Simulation summary

HSE06 hybrid DFT gives Ba2(VO)3(PF6)F12 (space group R32) (no spin) a theoretical least direct gap of 5.85 eV and a density of 1.24 g/cm³.